{"formula": "zircon (ZrSiO₄)", "case": "oxygen–silicon divacancy, charge -2, atom: O with 2 Zr at 1.92 to 2.02 Å, 1.7 Å from the defect", "xc": "r²SCAN", "QTAIM atomic charge of O in the ground state [e]": -1.18, "O Bader charge variation ΔQ with respect to the perfect lattice [e]": 0.30}